Crystal & Case & Method & Remark & Force on the Si(OH) group directed back towards the surface at 55.2 fs [eV/Å] & Force on the Si(OH) group directed back towards the surface at 66.03 fs [eV/Å] & Force on the Si(OH) group directed back towards the surface at 80.16 fs [eV/Å] \\
\hline
amorphous SiO2 bearing OH, in a rearranged configuration & recoil ejection of Si(OH) from the surface, 25.65 eV center-of-mass recoil of Si(OH) along the outward normal, with its Si atom 1.69 Å below the highest atom and 3 Si-O bonds to the substrate, cell area 1.45 nm², T = 0 K, one trajectory & r2SCAN molecular dynamics & a learned potential made the glass & 1.42 & 0.99 & 0.38 \\